First-principles data

wurtzite gallium(III) nitride, pair made of F at the N position and Mn at the Ga position (F_N–Mn_Ga), global-minimum configuration found for each charge state
functional: HSE06
remark: not checked against measurements
shift of the defect formation energy on -1.5% hydrostatic volume change, q = +2, Fermi level pinned at the valence band maximum: 137 meV
shift of the defect formation energy on +1.5% hydrostatic volume change, q = +2, Fermi level pinned at the valence band maximum: -137 meV
ΔE_form (-2% biaxial strain, (001) plane, q = +2, EF at VBM): 538 meV
ΔE_form (+2% biaxial strain, (001) plane, q = +2, EF at VBM): -289 meV
change in defect formation energy at -1% strain under uniaxial stress along [100] for charge state +2, most favorable orientation, Fermi level at the VBM: 155 meV
change in defect formation energy at +1% strain under uniaxial stress along [100] for charge state +2, most favorable orientation, Fermi level at the VBM: -44 meV

rutile SnO2 (P42/mnm), Au on Sn's site, in its lowest form at each charge
functional: HSE06
remark: the supercell may bias an open shell's anisotropy; a doubtful electronic state; not checked against measurements
ΔE^f (q = 0, hydrostatic, ΔV/V0 = -1.5%): -11 meV
ΔE^f (q = 0, hydrostatic, ΔV/V0 = +1.5%): 9 meV
change in defect formation energy at -2% biaxial strain in the (001) plane for charge state 0: -120 meV
change in defect formation energy at -1% strain under uniaxial stress along [100], charge state 0: -12 meV
change in defect formation energy at +1% strain under uniaxial stress along [100], charge state 0: 11 meV

diamond-cubic Ge (Fd-3m), Os on Ge's site, in its lowest form at each charge
functional: HSE06
ΔE^f (q = 0, hydrostatic, ΔV/V0 = -1.5%): -24 meV
ΔE^f (q = 0, hydrostatic, ΔV/V0 = +1.5%): 25 meV
formation energy shift for q = 0 under -2% in-plane biaxial strain on (001), energetically preferred orientation: -54 meV
formation energy shift for q = 0 under +2% in-plane biaxial strain on (001), energetically preferred orientation: 34 meV
ΔE_form (-1% strain, uniaxial stress ∥ [110], q = 0, most stable orientation): -12 meV
ΔE_form (+1% strain, uniaxial stress ∥ [110], q = 0, most stable orientation): 9 meV

monoclinic zirconium dioxide, pair made of Cl at the O position and Mg at the Zr position (Cl_O–Mg_Zr), global-minimum configuration found for each charge state
functional: HSE06
remark: the supercell may bias an open shell's anisotropy; unreliable, as a carrier is only weakly bound; not checked against measurements
shift of the defect formation energy on -1.5% hydrostatic volume change, q = -2, Fermi level pinned at the valence band maximum: 174 meV
shift of the defect formation energy on +1.5% hydrostatic volume change, q = -2, Fermi level pinned at the valence band maximum: -170 meV
ΔE_form (+2% biaxial strain, (001) plane, q = -2, EF at VBM): -403 meV
change in defect formation energy at -1% strain under uniaxial stress along [100], charge state -2, Fermi level at the VBM: 116 meV
change in defect formation energy at +1% strain under uniaxial stress along [100], charge state -2, Fermi level at the VBM: -119 meV

monoclinic hafnia, pair made of Lu at the Hf position and an O vacancy (Lu_Hf–V_O), global-minimum configuration found for each charge state
functional: HSE06
remark: the supercell may bias an open shell's anisotropy; not checked against measurements
ΔE^f (q = 0, hydrostatic, ΔV/V0 = -1.5%): 51 meV
ΔE^f (q = 0, hydrostatic, ΔV/V0 = +1.5%): -51 meV
change in defect formation energy at -2% biaxial strain in the (001) plane for charge state 0: 47 meV
change in defect formation energy at +2% biaxial strain in the (001) plane for charge state 0: -96 meV
change in defect formation energy at -1% strain under uniaxial stress along [100], charge state 0: 21 meV
change in defect formation energy at +1% strain under uniaxial stress along [100], charge state 0: -25 meV

cubic BAs (F-43m), Sc on B's site, in its lowest form at each charge
functional: HSE06
remark: not checked against measurements
ΔE^f (q = 0, hydrostatic, ΔV/V0 = -1.5%): 252 meV
ΔE^f (q = 0, hydrostatic, ΔV/V0 = +1.5%): -249 meV
formation energy shift for q = 0 under -2% in-plane biaxial strain on (001), energetically preferred orientation: 485 meV
formation energy shift for q = 0 under +2% in-plane biaxial strain on (001), energetically preferred orientation: -532 meV
ΔE_form (-1% strain, uniaxial stress ∥ [110], q = 0, most stable orientation): 40 meV
ΔE_form (+1% strain, uniaxial stress ∥ [110], q = 0, most stable orientation): -209 meV

sapphire (aluminum oxide), pair made of Ge at the Al position and N at the O position (Ge_Al–N_O), global-minimum configuration found for each charge state
functional: HSE06
remark: not checked against measurements
ΔE^f (q = 0, hydrostatic, ΔV/V0 = -1.5%): 82 meV
ΔE^f (q = 0, hydrostatic, ΔV/V0 = +1.5%): -78 meV
change in defect formation energy at -2% biaxial strain in the (001) plane for charge state 0: 200 meV
change in defect formation energy at +2% biaxial strain in the (001) plane for charge state 0: -178 meV
ΔE_form (-1% strain, uniaxial stress ∥ [100], q = 0, most stable orientation): 24 meV
ΔE_form (+1% strain, uniaxial stress ∥ [100], q = 0, most stable orientation): -42 meV